{"compound": "Y3VO6", "space_group": "Cmc2_1, No. 36", "method": "DFT-HSE06", "formation energy [eV/atom]": -3.4}